Computed values

With PBE0-D3(BJ)//ωB97X-D3(BJ), we obtain for the gas-phase ion-pair formation e⁻ + PMe2(NCO) → PMe2⁺ + NCO⁻ + e⁻ (remark: not checked against measurements) a thermodynamic energy threshold E_thr at 0 K of 8.40 eV.
With r2SCAN-D4//ωB97X-D3(BJ), we obtain for the gas-phase dissociative ionization e⁻ + BMe3(NMe3) → BMe2(NMe3) + CH3⁺ + 2 e⁻ (remark: not checked against measurements) a thermodynamic energy threshold E_thr at 0 K of 13.80 eV.
With CCSD(T)//ωB97X-D3(BJ), we obtain for the gas-phase DEA reaction CrO2Br2 + e⁻ → CrO2Br + Br⁻ (remark: not checked against measurements; some of this molecule's thresholds have a large triples correction; spin-contaminated) a thermodynamic energy threshold E_thr at 0 K of -0.38 eV.
Calculations on the gas-phase dissociative electron attachment e⁻ + GaMe2(OH2) → GaMe(OH2) + CH3⁻ with PBE0-D3(BJ)//ωB97X-D3(BJ) (remark: not checked against measurements) yield a thermodynamic energy threshold E_thr at 0 K of 1.61 eV.